Simulation summary

Formula & Symmetry & Functional & Remark & Result \\
\hline
Sn$_3$Ge$_4$C$_3$ & Cm, No. 8 & HSE06 & doubtful: the k-mesh, or the interpolation on it, may be too coarse & DOS near E$_F$ (about ±0.4 eV) 0.186 states/eV per atom \\
Cu$_3$In$_2$RhO$_6$ & C2/m, No. 12 & PBEsol & - & theoretical density 6.613 g/cm3; average nearest-neighbor distance 1.902 Å; unit-cell parameter a 5.605 Å; length of lattice vector b 9.729 Å; lattice parameter c 6.016 Å; angle between the a and c axes of the conventional cell 108.6 degrees \\